r2SCAN+rVV10 run on fcc Al(111)/orthorhombic Zr₂Se(100) stack finished: separation work = 1.56 J/m2, shortest nearest-neighbor distance across the interface = 2.53 Å, contact potential difference (CPD) = 0.151 eV
r2SCAN+rVV10 run on CaCu5-type ThIr₅(10-10)/trigonal SrMg₂As₂(0001) stack, coincidence cell 2 (remark: this method failed a lab check: work of separation) finished: separation work = 1.76 J/m2
r2SCAN+rVV10 run on Fm-3m HoS(100) on P6422 TaSi2(10-11) finished: separation work = 1.84 J/m2, shortest nearest-neighbor distance across the interface = 2.80 Å, contact potential difference (CPD) = -2.63 eV
r2SCAN+rVV10 run on P63/mmc Ti(0001) on C2/m CuAl(001) finished: separation work = 3.62 J/m2, shortest nearest-neighbor distance across the interface = 2.59 Å, contact potential difference (CPD) = 0.605 eV
r2SCAN+rVV10 run on monoclinic Ta₂O₅(100)/rhombohedral CaMgC₂O₆(10-11) stack finished: separation work = 0.906 J/m2, shortest nearest-neighbor distance across the interface = 2.24 Å, interfacial dipole energy = 1.39 eV
r2SCAN+rVV10 run on rhombohedral LiCoO₂(0001)/anti-Ruddlesden–Popper Ca₄Bi₂O(001) stack finished: separation work = 1.02 J/m2, shortest nearest-neighbor distance across the interface = 2.39 Å, interfacial dipole energy = -3.69 eV
r2SCAN+rVV10 run on Pd(001) on Hf-ended SrHfO3(101) (orthorhombic perovskite structure) (remark: this method failed a lab check: a work of adhesion's change between two substrates) finished: ideal work of separation (W_sep) = 1.60 J/m2, adhesion work (no more than twice the surface energy of the metal) = 1.60 J/m2, contact angle = 104 degrees
r2SCAN+rVV10 run on P4/nmm Ta2Se(001) on Fm-3m Ir(111) finished: separation work = 1.41 J/m2, shortest nearest-neighbor distance across the interface = 2.47 Å, contact potential difference (CPD) = -1.85 eV
r2SCAN+rVV10 run on orthorhombic CrB(111)/orthorhombic VB(111) stack finished: separation work = 7.12 J/m2, shortest nearest-neighbor distance across the interface = 1.78 Å, contact potential difference (CPD) = 0.395 eV
r2SCAN+rVV10 run on P-3m1 Pr2O3(0001) on I4/mmm Ca4Bi2O(001) finished: separation work = 1.04 J/m2, shortest nearest-neighbor distance across the interface = 2.19 Å, interfacial dipole energy = -0.313 eV
r2SCAN+rVV10 run on orthorhombic ScAlN₂(100) [wurtzite (11-20)]/orthorhombic OsP₂(010) stack, coincidence cell 2 finished: separation work = 2.38 J/m2, shortest nearest-neighbor distance across the interface = 1.67 Å, interfacial dipole energy = -0.664 eV
r2SCAN+rVV10 run on P-3m1 BaMg2As2(0001) on Pm-3m SrTiO3(100), fit 2 finished: separation work = 1.45 J/m2, shortest nearest-neighbor distance across the interface = 2.06 Å, interfacial dipole energy = 0.123 eV